{"formula": "ordered Rb0.2K0.8F", "sg": "C2/m, no. 12", "case": "(010) surface plane, 7.6 Å film", "xc": "DFT (LDA)", "remark": "doubtful: it includes the strain energy of another functional's geometry", "E_surf [J/m²]": 0.50}
{"formula": "NbOBr2 (niobium oxide dibromide)", "sg": "C2, no. 5", "case": "nanosheet, 2 layers", "xc": "DFT (LDA)", "electron affinity [eV]": 5.01}
{"formula": "Co6NbTi5", "sg": "Immm, no. 71", "xc": "DFT-PBEsol", "atomic volume [A^3/atom]": 12.7}
{"formula": "La4GeP2", "sg": "Cmcm, no. 63", "xc": "DFT-PBEsol", "elastic Debye temperature θD [K]": 228.8}